Calculated properties

Crystal & Symmetry & Functional & Remark & ΔE_mix vs. Amm2 Be3ZnO4 and Amm2 Be3CdO4 [meV/atom] \\
\hline
CdZnBe6O8 & Imm2 & HSE03 & doubtful: it includes the strain energy of another functional's geometry & 16.58 \\